Computed values

[PET-OMat-S (machine-learned potential)] Sc₄PAsBiSb in P2/m: bulk modulus = 73 GPa
[MACE-MPA-0 (machine-learned potential)] AlNbO4 in F-43m: E_f = -2.91 eV atom⁻¹
[HISS+SOC] Rb₅AgC₂O₆F₂ in Pm: atomic volume = 18.6 Å³/atom
[DFT-PBEsol] Na₂LaO₆I in R3̄, biaxially strained by -1% in the (112̄0) plane: strain-induced change in total energy = 1.518 meV/atom, mean in-plane normal stress in the tension-positive convention = -1.786 GPa
[DFT-HSE06] 3R-MoSe2 in R3m (remark: doubtful: it includes the strain energy of another functional's geometry): E_f = -0.75 eV atom⁻¹; vs expt.: MoSe2 (P63/mmc): formation enthalpy -234.4 kJ/mol (298 K, fluorine combustion calorimetry)
[DFT-PBEsol] Sr₂Co₂OSe₂F₂ in I4/mmm, under 12 GPa: lowest Γ-point phonon frequency excluding acoustic modes (imaginary reported as negative) = 115.0 cm⁻¹
[DFT-PBEsol] LaYMo2N6 in Pm (remark: doubtful: the cell and its end members may not have kept one structure): YMoN₃–LaMoN₃ mixing energy (P21/m endmembers as reference) = 16.90 meV/atom
[DFT-r2SCAN] Fr2Rb6Te3Se in Fmm2: cell parameter a = 12.14 Å, lattice parameter b = 12.15 Å, cell length c = 17.16 Å, mass density = 3.728 g/cm3, mean nearest-neighbour (NN) spacing = 3.634 Å
[DFT-r2SCAN] Mg₂SnTe₂Se₂ in P2, under 6 GPa: cell parameter a = 5.810 Å, lattice parameter b = 5.667 Å, cell length c = 5.832 Å, mass density = 5.019 g/cm3, mean nearest-neighbour (NN) spacing = 2.564 Å, average distance from the Mg site to its 4 nearest neighbors = 2.601 Å
[r²SCAN+SOC] CrB-type YGe: near-Fermi-level density of states (DOS, window half-width ≈ 0.2 eV) = 0.456 states/eV per atom, mean Fermi speed = 5.001 10⁵ m/s
[r²SCAN-L] W3Ta2C5 in P-6m2: near-Fermi-level density of states (DOS, window half-width ≈ 0.2 eV) = 0.444 states/eV per atom
[DFT-PBEsol] ZnAu₂GeS₂Se₂ in C2: shear modulus (VRH average) = 12.84 GPa, E_Hill = 32.44 GPa, Poisson's ratio (Hill) = 0.263, polycrystalline longitudinal sound velocity = 2.401 km/s, speed of sound (shear waves, polycrystal) = 1.362 km/s
[DFT-HSE06] In₄NPAs₂ in R3m, -1% uniaxial deformation along [11̄00]: near-Fermi-level density of states (DOS, window half-width ≈ 0.2 eV) = 0.056 states/eV per atom, strain-induced change in total energy = 0.530 meV/atom, longitudinal stress in uniaxial tension (+) or compression (−) = -0.734 GPa
[DFT-HSE06] LaIr₂B₂N in I4/mmm, -0.8% uniaxial deformation along [001]: atomic volume = 12.6 Å³/atom
[BLYP] Co₄PtNi in P6/mmm, under 3 GPa: magnetic moment per atom = 1.32 μ_B/atom
[PET-OMat-S (machine-learned potential)] Pt10GaSn in P-1: shear modulus (VRH average) = 26.96 GPa, E_Hill = 77.63 GPa, highest zone-center phonon frequency of the computed cell = 177.1 cm⁻¹, Pt₅Sn–Pt₅Ga mixing energy (C2/m endmembers as reference) = 4.629 meV/atom, Poisson's ratio (Hill) = 0.440, polycrystalline longitudinal sound velocity = 3.671 km/s
[DFT-HSE06] La₂NbAsO₈ in I4̄m2, biaxially strained by +2% in the (100) plane: theoretical E_g^dir = 5.958 eV
[DFT-r2SCAN] Ir₂ZnAl in P4/mmm: near-Fermi-level density of states (DOS, window half-width ≈ 0.2 eV) = 0.222 states/eV per atom, mean Fermi speed = 9.741 10⁵ m/s
[MACE-MPA-0 (machine-learned potential)] CrCu5 in P4/mmm (remark: not the ground state): lowest Γ-point phonon frequency excluding acoustic modes (imaginary reported as negative) = 78.49 cm⁻¹
[DFT (LDA)] MgAcSiBr in R3̄m (remark: doubtful: it includes the strain energy of another functional's geometry): E_f = -1.07 eV atom⁻¹
[DFT-PBEsol] Sr₂Ga₂Si₂PN₅ in P1: total (electronic + ionic) dielectric constant = 14.6
[DFT-PBEsol] Cd3HgS3Se in Pm: Θ_D (elastic) = 191.1 K
[DFT-HSE06] CaBiO₂I in I4mm, lattice fixed to that of PbBiO₂I: strong-absorption onset (α = 10 μm⁻¹) = 3.850 eV, optical reflectivity at a wavelength of 589 nm = 14.46 %, refractive index at 589 nm = 2.228, optical constant k at λ = 589 nm = 0.000, refractive index at 193 nm = 2.647, optical constant k at λ = 193 nm = 1.292
[DFT-HSE06] ZrB in Cmcm: near-Fermi-level density of states (DOS, window half-width ≈ 0.4 eV) = 0.482 states/eV per atom, highest zone-center phonon frequency of the computed cell = 607.3 cm⁻¹